In-Ga-Zn oxide (amorphous, 2:1:3 metal atomic ratio), O atom (bonded to 3 In and 1 Zn; 2.84 Å from the defect) at an O vacancy holding two H (charge +2; as one H on metal and a hydroxyl; the missing O was bonded to 1 In and 2 Zn; nearest metals Zn at 1.9 Å, In at 2.2 Å, Zn at 2.4 Å, In at 3.1 Å and Zn at 3.6 Å)
functional: LAK on r²SCAN geometries
remark: such values missed their lab check; a learned potential made the glass
¹⁷O quadrupolar coupling constant C_Q: 1.92 MHz

dissociation of adsorbed CH₂C(O)NC into adsorbed CHC(O)NC and H on Ru(101̄5)
functional: r²SCAN+rVV10//rev-vdW-DF2
remark: not checked against measurements
surface reaction energy ΔE, each adsorbate in its own cell: 0.17 eV

W(OH)Cl₄* + H* -> WCl₄* + H₂O* on W (110)
functional: harmonic transition-state theory on optB88-vdW//rev-vdW-DF2
remark: the same calculation in rev-vdW-DF2 missed its lab check on barriers; only an estimate, as no saddle converged
log₁₀(k1/s⁻¹), forward step, per site with θ = 1 for each adsorbed reactant, T = 200 °C: -0.4
log₁₀(k1/s⁻¹), forward step, per site with θ = 1 for each adsorbed reactant, T = 300 °C: 2.2
log₁₀(k1/s⁻¹), forward step, per site with θ = 1 for each adsorbed reactant, T = 400 °C: 4.1
base-10 logarithm of the per-site reverse rate constant in s⁻¹ at 300 °C and unit coverages: 8.7

monoclinic P21/c phase of HfO₂ with 3.12% uncompensated vacancies on the O sublattice, unstrained Hf₃₂O₆₂ supercell
functional: r²SCAN+rVV10
remark: not checked against measurements
pseudocubic lattice parameter, shortest axis: 5.085 angstrom
length of the middle pseudocubic axis: 5.181 angstrom
longest pseudocubic lattice parameter: 5.250 angstrom

monoclinic HfO₂(001) hydroxylated to 7.6 bridged OH groups/nm², surface O atom (bonded to 2 Hf, and to Hf of the adsorbate; 0.2 Å below the adsorbate-free surface's top heavy atom) beside the adsorbed product of the step O-H* + HfCl4 → O-HfCl3* + HCl, adsorbed at an areal density of 0.95/nm²
functional: r²SCAN on r²SCAN+rVV10 geometries
remark: the product may have lower forms
ground-state QTAIM charge of O: -1.29 e
Bader charge on O in the core-hole state, including the charge of the hole: -0.79 e

gas-phase dissociation GeCl2(thf) → GeCl2 + THF, thf: tetrahydrofuran
functional: r²SCAN-D4//ωB97X-D3(BJ)
remark: not checked against measurements
0 K bond dissociation energy: 0.82 eV

pristine NiAl(110), O atom (bonded to H and C) of intact adsorbed acetic acid, adsorbed at an areal density of 1.08/nm²
functional: r²SCAN+rVV10
remark: at best metastable, as a reacted form is lower
d_O-H: 1.01 angstrom
d_O-C: 1.30 angstrom
height along the surface normal, measured from the adsorbate-free slab's topmost heavy atom: 2.9 angstrom

bare NiSi(010), in the setting Pnma, whose b is the shortest axis, Cl atom (bonded to Ta; Cl-Ta 2.35 Å) of intact adsorbed TaCl5, coverage 0.89 per nm²
functional: RPBE ΔSCF on r²SCAN+rVV10 geometries
remark: not checked against measurements; the thin slab distorts; the surface is metastable, as it has a lower form; at best metastable, as a reacted form is lower; a charge-transfer final state, so the main line may lie higher
shift in chlorine 2p3/2 binding energy, referred to the vacuum level by adding the adsorbate-free surface's work function, from that of Ta-bonded Cl lying 2.27 Å from its heavy neighbor in TaCl₅ vapor: -3.44 eV

otherwise bare Si₀.₅Ge₀.₅(001)-2×1 surface, biaxially strained by −2.0% to match the in-plane lattice of Si, reaction PH* → P* + H* (decomposition of an adsorbed fragment; the group's H moves to a surface Ge atom that is bonded to its site) bridging neighbouring atoms of two dimers in one row (Si and Si), slab model with a 2.36 nm² lateral cell
functional: r²SCAN+rVV10
remark: one random arrangement of the alloy; the reference surface relaxed to a lower form
d(H–Ge) at the TS (bond formed): 1.70 angstrom
d(P–H) at the TS (bond cleaved): 2.01 angstrom
lower bound on the size of the imaginary frequency along the reaction coordinate at the TS: 863 cm⁻¹

gas-phase reaction TaCl4(OPh) → TaCl4 + OPh
functional: a collision-limit estimate on r²SCAN-D4//PBE0-D3(BJ)
remark: not checked against measurements
upper limit of log10 k∞ (k∞ in s⁻¹) at 200 °C: -14.7
upper limit of log10 k∞ (k∞ in s⁻¹) at 300 °C: -8.7
upper limit of log10 k∞ (k∞ in s⁻¹) at 400 °C: -4.5

dissociation of adsorbed AlHF into adsorbed AlH and F on Rh(111)
functional: r²SCAN+rVV10//rev-vdW-DF2
remark: this method puts whole depositions too far uphill; a bond is so stretched that an adsorbate may be little more than its pieces; the slab's lower magnetic state isn't used
surface reaction energy ΔE, each adsorbate in its own cell: 2.27 eV

gas-phase reaction TiCp(OiPr)3 → TiCp(OH)(OiPr)2 + propene
functional: r²SCAN-D4//PBE0-D3(BJ)
remark: not checked against measurements
ΔH^‡(298 K), single step: 224.5 kJ/mol

beta-Si3N4 (space group P63/m), Zn on Si's site, charge -1, spin 1/2, about Cs symmetry, nucleus: Zn with 4 N at 1.91 to 1.99 Å, part of the defect, 1.99 Å from the atom with the most spin
functional: HSE06
remark: the isotropic part lacks core polarization
⁶⁷Zn A-tensor principal value closest to zero: -10.8 MHz
zinc-67 hyperfine interaction along the principal axis of intermediate coupling strength: -11.2 MHz
principal component of A(⁶⁷Zn) with the largest absolute value: -16.5 MHz

gas-phase dissociative ionization e⁻ + InBr3(SMe2) → InBr3⁺ + Me2S + 2 e⁻
functional: B2GP-PLYP-D3(BJ)//ωB97X-D3(BJ)
remark: not checked against measurements
thermodynamic threshold (T = 0 K): 11.32 eV

Sc-doped anatase TiO₂ with 2 Sc substituting for Ti and 1 oxygen vacancy per 12 formula units, most favorable arrangement found, P1 symmetry, no external stress
functional: PBEsol
remark: not checked against measurements
ω_min of the optical phonons at Γ (35-atom cell, nonanalytic term excluded): 81 cm⁻¹
maximum optical phonon frequency at Γ (35-atom cell, LO–TO splitting neglected): 885 cm⁻¹

gas-phase ion-pair formation e⁻ + ZnEt(OSiH3) → Zn(OSiH3)⁻ + C2H5⁺ + e⁻
functional: ωB97M-V//ωB97X-D3(BJ)
remark: not checked against measurements
thermodynamic threshold (T = 0 K): 8.90 eV

H at the Σ3 (111)[1-10] symmetric tilt grain boundary in bcc Mo, one solute atom per 0.69 nm²
functional: r2SCAN
remark: only its sign was checked against measurements
solute-induced change in the work of separation per solute atom in the Rice-Wang model, solute staying where cleavage leaves it (negative = embrittling): -0.31 eV
change in work of separation per unit area (solute left in its as-cleaved position): -0.07 J/m2

a free-standing (11-20) film of 4 cation layers cut from α (corundum, R-3c) Ga2O3, indexed on a 5.0 × 5.0 × 13.4 Å cell, bare
functional: r²SCAN+rVV10
remark: not checked against measurements; it may have no barrier to the lower form; only metastable; the k-mesh can miss a band edge
electron affinity (E_vac − bulk EC), higher-E_vac face: 5.16 eV
EA (bulk band edge, lower-vacuum-level surface): 4.87 eV

[Ni(C₂H₃N₃)₂(H₂O)₄]²⁺ in aqueous solution, octahedral, triplet, ligand bound by 2 ring N, protonated at ring N ×2; ligand, in any protonation state: 1,2,4-triazole
functional: ωB97M-V/SMD//B3LYP-D4 with no outer waters
WBI(Ni–N_ring): 0.22
WBI(Ni–OH₂): 0.15

4H-SiC (space group P63mc), Cu on Si's site, 4H polytype, charge +1, spin 1, on the hexagonal site of Si, about C1 symmetry, nucleus: C with 4 Si at 1.88 to 1.89 Å, 2.98 Å from the atom with the most spin
functional: HSE06
isotropic HFCC for ¹³C: 5.61 MHz
dipolar part of the ¹³C hyperfine interaction, (A∥ − A_iso)/2: 2.35 MHz
Voronoi spin population of the atom: 0.041 electrons
s contribution to the site's PAW-sphere spin magnetisation: 0.002 electrons
local p-channel spin population (PAW-sphere projection): 0.024 electrons

aqueous ligand exchange [Co(H₂O)₆]²⁺ + I⁻ → [CoI(H₂O)₅]⁺ + H₂O
functional: r²SCAN-D4/SMD//B3LYP-D4 with 12 explicit outer waters
remark: the same calculation in ωB97M-V/SMD missed its lab check; the method's mean absolute error on like measurements is 1.9 log units
log10 of the stability constant at 25 °C: -0.9

HfCl4 adsorbed on Si(100)-(2×1), with one Br on each dimer atom, coverage 0.85 per nm², intact
functional: r²SCAN+rVV10
adsorbate charge state from Bader charge analysis (net charge, electron gain negative): -0.01 e
vacuum level shift ΔE_vac due to adsorption: 0.14 eV

Mo_W substitutional defect in amorphous WSi₂, averaged over sites
functional: r2SCAN
remark: not checked against measurements; a learned potential made the glass
substitutional defect formation energy (bulk Mo and bulk W reservoirs): -0.46 eV

non-crystalline SiCN hydrogenated to 21 at.% H (cell formula Si₄₆N₃₂C₂₆H₂₈), one CO molecule
functional: transition-state theory on rev-vdW-DF2 on r²SCAN+rVV10 geometries
remark: not checked against measurements; the glass is a bond-switching model; for the intact gas, which may also react with the glass; may be too low, as a cell with no path isn't counted; uncertain by an order of magnitude or more; a real film may be far more permeable; in some cells the gas reacts beyond the saddle
log10 P (P in mol m⁻¹ s⁻¹ Pa⁻¹, dilute gas, 25 °C, median of 3 cells): -42.4
log10 P (P in mol m⁻¹ s⁻¹ Pa⁻¹, dilute gas, 200 °C, median of 3 cells): -32.6
log10 P (P in mol m⁻¹ s⁻¹ Pa⁻¹, dilute gas, 400 °C, median of 3 cells): -27.6

Ta (space group Im-3m), Ga on Ta's site at the coherent twin boundary on (112), after sliding sideways from the ideal structure
functional: RPBE on r²SCAN geometries
remark: not checked against measurements; the reference site may not be converged
segregation energy at the site closest to the fault plane (negative = bound): -0.091 eV

low-density non-crystalline InGaZnO₄ (mass density 5.53 g/cm³), In atom (bonded to 6 O at 2.05 to 2.32 Å), quenched structure 3, no defects
functional: HSE06 on r²SCAN geometries
remark: such values missed their lab check, which had only other elements; a learned potential made the glass
¹¹⁵In NMR quadrupolar coupling parameter C_Q: 237 MHz

polar o-HfO₂ with 6.25% of the cations replaced by Ce, uniform switching through the tetragonal structure, (001) film, ε_biax = 0%, one quasirandom Hf₃₀Ce₂O₆₄ cell
functional: HSE06 on r²SCAN+rVV10 geometries
remark: not checked against measurements
transition-state energy for polarization switching, relative to the initial polar state: 69.9 meV per formula unit

SiO₂ on Si(110), Si dangling bond (backed by three Si, a centre of the Pb family) near the interface, 0.9 Å into the Si from interface 1, total charge 0, reaction: Si• + H2 → Si-H + H
functional: HISS
remark: one path at one site in one model; the released atom ends up bonded, not free; the same calculation in HSE06 missed its lab check
ΔE‡ (forward): 0.94 eV
activation energy for the reverse reaction, Ea,r: 0.82 eV
reaction energy: 0.12 eV

freestanding Hf₀.₅Zr₀.₅O₂ membrane with (111) faces and 5 cation layers, derived from the monoclinic P21/c polymorph, layered Hf/Zr ordering, 4 adsorbed HF per face, 49 Å² surface cell
functional: r²SCAN+rVV10
remark: not checked against measurements; sensitive to the arrangement of H
cation interlayer distance d_1,2, counted from the higher-vacuum-level face: 2.829 angstrom
cation interlayer distance d_2,3, counted from the higher-vacuum-level face: 2.833 angstrom
cation interlayer distance d_3,4, counted from the higher-vacuum-level face: 2.832 angstrom
cation interlayer distance d_4,5, counted from the higher-vacuum-level face: 2.833 angstrom

the reaction CCHCHCHC* → CCHCHCC* + H* on Al/Rh-terminated RhAl(110)
functional: rev-vdW-DF2
remark: not checked against measurements
surface reaction energy ΔE, each adsorbate in its own cell: 0.52 eV

Al(C₂H₅)₂(CH₃O) adsorbed on the Al-terminated Al₃Ta(110) surface
functional: optB88-vdW//rev-vdW-DF2
remark: the same calculation in rev-vdW-DF2 missed its lab check; some starts fell apart, so it may be short-lived
energy of adsorption (negative = exothermic): -2.16 eV
formation energy taking Al(s), CH₄(g), H₂O(g) and H₂(g) as the reference states: 0.82 eV

Hf-for-Se substitution in a freestanding 2H-phase WSe₂ monolayer
functional: rev-vdW-DF2
q at EF = E_VBM + Eg/2: 0.00 e